With DFT (r2SCAN), we obtain for an H atom (neighbours In at 1.92 Å (which has 5 O), In at 2.03 Å (5 O); nearest O at 2.63 and 2.64 Å) at an O vacancy holding two H (charge +2; as one H on metal and a hydroxyl; the missing O was bonded to 3 In and 1 Zn; nearest metals In at 2.1 Å, In at 2.1 Å, Zn at 2.5 Å, In at 2.6 Å and Zn at 3.2 Å) in amorphous In-Ga-Zn oxide (In:Ga:Zn = 2:1:3) (remark: such values missed their lab check, which had only other elements; a learned potential made the glass) a quadrupole coupling C_Q of ²H of 0.056 MHz and a field-gradient asymmetry η of 0.01.
Calculations on an H atom (of a hydroxyl; nearest O at 1.009 and 1.62 Å; its O has Zn at 2.00 Å (which has 4 O), In at 2.20 Å (5 O), In at 2.22 Å (5 O)) at an O vacancy holding two H (charge +2; as one H on metal and a hydroxyl; the missing O was bonded to 2 In and 2 Zn; nearest metals Zn at 1.9 Å, In at 2.1 Å, Zn at 2.6 Å, In at 3.0 Å and In at 3.6 Å) in amorphous In-Zn-O with In:Zn = 1:1 with DFT (r2SCAN) (remark: such values missed their lab check, which had only other elements; a learned potential made the glass) yield a quadrupole coupling C_Q of ²H of 0.169 MHz and a field-gradient asymmetry η of 0.02.
With LAK on r²SCAN geometries, we obtain for an H atom (neighbours Ga at 1.55 Å (which has 3 O); nearest O at 2.74 and 2.81 Å) at an O vacancy holding one H (charge +1; as H on metal; the missing O was bonded to 1 In and 2 Ga; nearest metals Ga at 1.8 Å, Ga at 2.2 Å, In at 3.3 Å, In at 3.4 Å and Ga at 3.5 Å) in non-crystalline In–Ga–Zn oxide with [In]:[Ga]:[Zn] = 1:2:1 (remark: such values missed their lab check, which had only other elements; a learned potential made the glass) a quadrupole coupling C_Q of ²H of 0.089 MHz and a field-gradient asymmetry η of 0.04.
Calculations on an H atom (neighbours Zn at 1.76 Å (which has 4 O), Zn at 1.77 Å (4 O); nearest O at 2.50 and 2.52 Å) at interstitial H (charge -1; as H on metal; nearest metals Zn at 1.8 Å, Zn at 1.8 Å, Zn at 2.5 Å, Zn at 2.7 Å and In at 3.0 Å) in amorphous In-Ga-Zn oxide (In:Ga:Zn = 1:1:2) with HSE06 on r²SCAN geometries (remark: such values missed their lab check, which had only other elements; a learned potential made the glass; usually not the lowest form at this charge) yield a quadrupole coupling C_Q of ²H of -0.033 MHz and a field-gradient asymmetry η of 0.77.
Calculations on an H atom (neighbours Ga at 1.64 Å (which has 3 O), Zn at 1.73 Å (3 O); nearest O at 2.53 and 2.78 Å) at an O vacancy holding two H (charge +2; as one H on metal and a hydroxyl; the missing O was bonded to 1 Ga and 3 Zn; nearest metals Ga at 1.7 Å, Zn at 2.1 Å, Zn at 2.1 Å, Zn at 2.3 Å and Zn at 3.4 Å) in amorphous Ga-Zn-O with Ga:Zn = 1:5 with HSE06 on r²SCAN geometries (remark: such values missed their lab check, which had only other elements; a learned potential made the glass) yield a quadrupole coupling C_Q of ²H of 0.066 MHz and a field-gradient asymmetry η of 0.46.
Calculations on an H atom (neighbours Zn at 1.57 Å (which has 3 O), Zn at 1.85 Å (3 O); nearest O at 2.46 and 2.49 Å) at interstitial H (charge -1; as H on metal; nearest metals Zn at 1.6 Å, Zn at 1.8 Å, Ga at 2.5 Å, Zn at 3.1 Å and In at 3.2 Å) in amorphous In-Ga-Zn oxide (In:Ga:Zn = 1:3:6) with LAK on r²SCAN geometries (remark: such values missed their lab check, which had only other elements; a learned potential made the glass; usually not the lowest form at this charge) yield a quadrupole coupling C_Q of ²H of 0.068 MHz and a field-gradient asymmetry η of 0.34.
Calculations on an H atom (neighbours Ga at 1.67 Å (which has 4 O), In at 2.03 Å (4 O); nearest O at 2.35 and 2.36 Å) at an O vacancy with one H 2.1 Å away (charge -1; as H on metal; the missing O was bonded to 1 In and 2 Ga; the metals nearest to the vacant site are Ga at 1.4 Å, In at 1.7 Å, Ga at 2.5 Å, Ga at 3.4 Å and Ga at 3.4 Å) in amorphous In-Ga-O with In:Ga = 1:1 with DFT (r2SCAN) (remark: such values missed their lab check, which had only other elements; a learned potential made the glass; the structure isn't a minimum in HSE06; metals trap two of the electrons, and in HSE06 such forms are almost never as stable as charge +1) yield a quadrupole coupling C_Q of ²H of 0.044 MHz and a field-gradient asymmetry η of 0.73.
With HSE06 on r²SCAN geometries, we obtain for an H atom (neighbours In at 1.78 Å (which has 5 O); nearest O at 2.63 and 2.71 Å) at an O vacancy holding one H (charge -1; as H on metal; the missing O was bonded to 4 In; nearest metals In at 1.7 Å, In at 1.9 Å, In at 2.6 Å, In at 2.6 Å and In at 4.0 Å) in amorphous In-Ga-Zn oxide (In:Ga:Zn = 10:1:1) (remark: such values missed their lab check, which had only other elements; a learned potential made the glass; it may ionize in a larger cell; metals trap two of the electrons, and in HSE06 such forms are almost never as stable as charge +1) a quadrupole coupling C_Q of ²H of 0.051 MHz and a field-gradient asymmetry η of 0.09.
Calculations on an H atom (of a hydroxyl; nearest O at 0.968 and 2.75 Å; its O has Zn at 2.20 Å (which has 4 O), In at 2.24 Å (6 O), In at 2.26 Å (5 O)) at interstitial H (charge -1; as a hydroxyl; nearest metals In at 2.6 Å, Zn at 2.6 Å, In at 2.7 Å, Ga at 2.8 Å and Ga at 3.0 Å) in non-crystalline In–Ga–Zn oxide with [In]:[Ga]:[Zn] = 3:2:1 with DFT (r2SCAN) (remark: such values missed their lab check, which had only other elements; a learned potential made the glass; it may ionize in a larger cell; metals trap two of the electrons, and in HSE06 such forms are almost never as stable as charge +1) yield a quadrupole coupling C_Q of ²H of 0.302 MHz and a field-gradient asymmetry η of 0.04.
With HSE06 on r²SCAN geometries, we obtain for an H atom (of a hydroxyl; nearest O at 1.023 and 3.11 Å; its O has Zn at 1.95 Å (which has 4 O), Zn at 1.99 Å (4 O), Zn at 2.10 Å (4 O); H at 1.264 Å) at two interstitial H from a split H2 (charge 0; as one H on metal and a hydroxyl; the metals nearest to either H are In at 1.9 Å, Zn at 2.4 Å, Zn at 2.4 Å, Zn at 2.5 Å and Zn at 2.5 Å) in non-crystalline In–Ga–Zn oxide with [In]:[Ga]:[Zn] = 2:1:2 (remark: such values missed their lab check, which had only other elements; a learned potential made the glass) a quadrupole coupling C_Q of ²H of 0.163 MHz and a field-gradient asymmetry η of 0.05.
Calculations on an H atom (neighbours In at 1.89 Å (which has 4 O), In at 2.01 Å (5 O); nearest O at 2.40 and 2.51 Å) at an O vacancy holding one H (charge -1; as H on metal; the missing O was bonded to 1 In and 2 Ga; nearest metals Ga at 1.6 Å, In at 1.7 Å, Ga at 2.2 Å, Ga at 3.3 Å and In at 3.4 Å) in amorphous In-Ga oxide (In:Ga = 1:5) with LAK on r²SCAN geometries (remark: such values missed their lab check, which had only other elements; a learned potential made the glass; metals trap two of the electrons, and in HSE06 such forms are almost never as stable as charge +1; includes a lasting rearrangement of the glass) yield a quadrupole coupling C_Q of ²H of 0.038 MHz and a field-gradient asymmetry η of 0.80.
Calculations on an H atom (neighbours Ga at 1.57 Å (which has 3 O), In at 2.36 Å (5 O); nearest O at 2.48 and 2.67 Å) at an O vacancy holding one H (charge -1; as H on metal; the missing O was bonded to 2 In, 1 Ga and 1 Zn; nearest metals In at 2.1 Å, Zn at 2.1 Å, Ga at 2.3 Å, In at 2.9 Å and Ga at 3.4 Å) in amorphous In-Ga-Zn oxide (In:Ga:Zn = 2:3:1) with HSE06 on r²SCAN geometries (remark: such values missed their lab check, which had only other elements; a learned potential made the glass; it may ionize in a larger cell; metals trap two of the electrons, and in HSE06 such forms are almost never as stable as charge +1) yield a quadrupole coupling C_Q of ²H of 0.068 MHz and a field-gradient asymmetry η of 0.20.